formula & system & theory & remark & result \\
\hline
amorphous Ga-Zn oxide (Ga:Zn = 1:2) & Ga atom (bonded to 4 O; 2.45 Å from the defect) at interstitial H (charge +1; as a hydroxyl; nearest metals Ga at 2.2 Å, Ga at 2.4 Å, Zn at 2.5 Å, Zn at 2.7 Å and Zn at 2.9 Å) & LAK on r²SCAN geometries & such values missed their lab check; a learned potential made the glass & NQCC C_Q for Ga-71 18.3 MHz \\
amorphous Ga-Zn mixed oxide with a molar Ga-to-Zn ratio of 5:1 & Ga atom (bonded to 5 O at 1.88 to 2.06 Å), defect-free, quenched sample 3 & r2SCAN & such values missed their lab check; a learned potential made the glass & NQCC C_Q for Ga-71 20.4 MHz; EFG tensor asymmetry 0.23 \\